DFT results

compound & system & theory & remark & transition level above valence band of amorphous Y2O3 (0/-1) [eV] \\
\hline
extra H atom at an interstitial site near the amorphous Y$_{2}$O$_{3}$/amorphous SiO$_{2}$ interface & 3.8 Å into the amorphous Y2O3 from interface 1, bonded to 1 O at charge +2, bonded to 3 Y at charge -1 & DFT-r2SCAN & one site in one model; a metastable level in HSE06; includes a wider rearrangement of the stack; the H stays a proton, with its electrons on the stack's own atoms; not converged with the cell's size; its depth differs with its charge; the same calculation in HSE06 missed its lab check & 1.30 \\